At the DD-RSH-CAM level, an aluminum-for-gallium substitution in rhombohedral indium gallium zinc oxide (R3m, #160) (remark: not converged with the cell's size; a charge may not be stable; the carriers may be the host's own) shows a zero-phonon energy for electron capture at a centre of charge +1 of 3.26 eV, a Franck–Condon shift for electron capture at charge +1 of 1.31 eV, a mean phonon energy of the q → q − 1 electron-capture transition with q = +1 of 59 meV, a lower bound on the Huang–Rhys factor S for electron capture in charge state +1 of 22.0, a classical barrier for electron capture by multiphonon emission at a center of charge +1 of 0.73 eV and an emission peak energy for radiative electron capture in charge state +1 of 1.95 eV. At the r2SCAN with HSE06 band edges level, a gold-for-silicon substitution in zinc-blende Ge₀.₅Si₀.₅ (F4̄3m, #216) shows an E_ZPL (hole capture, initial charge -1) of 0.67 eV.